{"compound": "LaCa5N4", "space_group": "C2/m, monoclinic", "system": "(100) surface plane, d_slab = 22.7 Å", "method": "DFT-LDA", "specific surface energy [J/m²]": 0.68}